Computed values

Within PET-OMat-S (machine-learned potential), a neutral Fe vacancy in Fe2Ni (space group I4/mmm) (27-atom cell, Ni-rich) is found to have a formation energy of 1.74 eV.
Within LDA, a (101) slab of CuAl2-type CrSb2 (8.6 Å film) is found to have a magnetic moment of 0.73 μB/atom.